First-principles data

V3Co (space group Pm-3n, No. 223) / DFT (r2SCAN) / Drude plasma energy 3.5 eV / rms Fermi velocity 0.35 ×10⁶ m/s / sum of the spin-up and spin-down DOS at the Fermi energy 0.49 per eV per atom / Eliashberg coupling constant λ 0.27 / transport EPC parameter 0.27 / energy below which phonons contribute 50% of the transport coupling constant λtr 26 meV
ScAl3 (space group P63/mmc) / DFT (r2SCAN) / ωp (E ∥ a) 5.0 eV / c-axis plasma frequency 5.0 eV
LaIrGe (space group I41md, No. 109) / PBEsol with spin–orbit coupling / ωp (E ∥ a) 2.2 eV / c-axis plasma frequency 2.5 eV
Zr3ZnN (space group Cmcm) / DFT (r2SCAN) / Drude plasma energy 3.3 eV / rms Fermi velocity 0.32 ×10⁶ m/s / sum of the spin-up and spin-down DOS at the Fermi energy 0.69 per eV per atom / Eliashberg coupling constant λ 0.52 / transport EPC parameter 0.56 / energy below which phonons contribute 50% of the transport coupling constant λtr 18 meV
AgZnAl2 (space group R-3m) / DFT (r2SCAN) / Drude plasma energy 7.5 eV / rms Fermi velocity 1.15 ×10⁶ m/s / sum of the spin-up and spin-down DOS at the Fermi energy 0.26 per eV per atom / Eliashberg coupling constant λ 0.40 / transport EPC parameter 0.40 / energy below which phonons contribute 50% of the transport coupling constant λtr 15 meV
L1₁-ordered PtCu / PBEsol with spin–orbit coupling / Drude plasma energy 6.4 eV / rms Fermi velocity 0.71 ×10⁶ m/s / sum of the spin-up and spin-down DOS at the Fermi energy 0.40 per eV per atom / Eliashberg coupling constant λ 0.15 / transport EPC parameter 0.15 / energy below which phonons contribute 50% of the transport coupling constant λtr 17 meV
Ta2Se (space group P4/nmm, No. 129) / PBEsol with spin–orbit coupling / ωp (E ∥ a) 2.4 eV / c-axis plasma frequency 1.9 eV
TaW (space group Fd-3m, No. 227) / PBEsol with spin–orbit coupling / Drude plasma energy 7.8 eV / rms Fermi velocity 0.70 ×10⁶ m/s / sum of the spin-up and spin-down DOS at the Fermi energy 0.80 per eV per atom / Eliashberg coupling constant λ 0.36 / transport EPC parameter 0.37 / energy below which phonons contribute 50% of the transport coupling constant λtr 19 meV
YIr3B2 (space group P6/mmm, No. 191) / DFT (r2SCAN) / Drude plasma energy 4.4 eV / rms Fermi velocity 0.57 ×10⁶ m/s / Allen–Dynes logarithmically averaged phonon energy 9.7 meV / Allen–Dynes root-mean-square phonon frequency ω2 21 meV / λ⟨(ħω)²⟩ 420 meV² / energy below which phonons contribute 50% of the EPC constant λ 7.5 meV
ScNiZn (space group Cmcm, No. 63) / DFT (r2SCAN) / ωp (E ∥ a) 5.7 eV / b-axis plasma energy 4.2 eV / c-axis plasma frequency 4.2 eV
YNiSi3 (space group Cmmm) / DFT (r2SCAN) / Drude plasma energy 4.2 eV / rms Fermi velocity 0.69 ×10⁶ m/s / Allen–Dynes logarithmically averaged phonon energy 19 meV / Allen–Dynes root-mean-square phonon frequency ω2 23 meV / λ⟨(ħω)²⟩ 260 meV² / energy below which phonons contribute 50% of the EPC constant λ 18 meV
HfGeS (space group P4/nmm, No. 129) / PBEsol with spin–orbit coupling / Drude plasma energy 3.0 eV / rms Fermi velocity 0.59 ×10⁶ m/s / Allen–Dynes logarithmically averaged phonon energy 20 meV / Allen–Dynes root-mean-square phonon frequency ω2 23 meV / λ⟨(ħω)²⟩ 91 meV² / energy below which phonons contribute 50% of the EPC constant λ 20 meV
RhGa3 (space group Cmcm, No. 63) / DFT (r2SCAN) / ωp (E ∥ a) 3.8 eV / b-axis plasma energy 4.7 eV / c-axis plasma frequency 4.8 eV
Ca2Cu (space group Pnma, No. 62) / DFT (r2SCAN) / Drude plasma energy 3.5 eV / rms Fermi velocity 0.46 ×10⁶ m/s / Allen–Dynes logarithmically averaged phonon energy 11 meV / Allen–Dynes root-mean-square phonon frequency ω2 14 meV / λ⟨(ħω)²⟩ 35 meV² / energy below which phonons contribute 50% of the EPC constant λ 13 meV
MgAu2Ga (space group P63/mmc, No. 194) / DFT (r2SCAN) / Drude plasma energy 6.5 eV / rms Fermi velocity 1.19 ×10⁶ m/s / Allen–Dynes logarithmically averaged phonon energy 10 meV / Allen–Dynes root-mean-square phonon frequency ω2 14 meV / λ⟨(ħω)²⟩ 62 meV² / energy below which phonons contribute 50% of the EPC constant λ 8.9 meV
ScAu4 (space group I4/m, No. 87) / PBEsol with spin–orbit coupling / ωp (E ∥ a) 4.4 eV / c-axis plasma frequency 4.5 eV